Simulation summary

AuAl₂ (Fm3̄m), C1 fluorite lattice, fully relaxed shear along [110] on the (001) plane; RPBE (remark: not checked against measurements; in r2SCAN an instability sets in before the peak); engineering shear strain at peak shear stress: 21 %
Cu₃Sn (Pmmn), D0a, b < c < a, (010)[001] shear, other stress components relaxed; r2SCAN meta-GGA (remark: not checked against measurements); engineering shear strain at peak shear stress: 12.2 %
HfB₂ (P6/mmm), AlB₂-type phase, under pure shear stress on (101̄0) along [1̄21̄0]; DFT (PBEsol) (remark: not checked against measurements); engineering shear strain at peak shear stress: 22.8 %
TiAl₃ (I4/mmm), D0₂₂, shear (001)/[110], all other stress components relaxed; RPBE (remark: not checked against measurements; in r2SCAN an instability sets in before the peak); engineering shear strain at peak shear stress: 22.7 %
VAl3 (I4/mmm), D022 structure, in shear on (010) along [100], other stresses relaxed; RPBE (remark: not checked against measurements); engineering shear strain at peak shear stress: 24.5 %
CeO₂ (Fm3̄m), C1 fluorite lattice, fully relaxed shear along [100] on the (001) plane; DFT (PBEsol) (remark: not checked against measurements; in r2SCAN an instability sets in before the peak); engineering shear strain at peak shear stress: 42 %
V₂AlC (P6₃/mmc), MAX phase, shear on the (0001) plane in the [11̄00] direction, all other stress components relaxed; RPBE (remark: not checked against measurements); engineering shear strain at peak shear stress: 11.8 %
Ni (Fm3̄m), pure shear stress on the (110) plane in the [001] direction; RPBE (remark: not checked against measurements; in PBEsol an instability sets in before the peak); engineering shear strain at peak shear stress: 29.4 %